## cubic NiCuAl2 (Fm-3m, #225), iron dopant on an aluminum site (Fe_Al), 1/16 substitution
SOGGA results
ΔE_sub: 1.02 eV